First-principles data

When the Fe–vacancy complex (Fe(Ga)–V(N)) in GaN (charge +1, spin 5/2, about Cs symmetry, nucleus: Ga with 4 N at 1.94 to 1.97 Å, 3.18 Å from the atom with the most spin, mean of 2 alike) is calculated with DD-PBE0 on HSE06 geometries, the ⁶⁹Ga quadrupolar coupling constant CQ is 7.61 MHz and the Voronoi spin population of the atom is 0.010 electrons.